{"compound": "C₂₂H₁₄N₂", "space_group": "P2₁/c, No. 14", "system": "pressurized to 1 GPa", "method": "r2SCAN+D3(BJ)", "remark": "doubtful: two programs disagree under rVV10", "lattice constant b [Å]": 5.096, "change in volume [%]": -5.531}